Simulation summary

cubic InRuBa$_{2}$O$_{6}$ [Fm-3m] / r2SCAN (remark: not the ground state) / enthalpy of formation: -2.2 eV atom⁻¹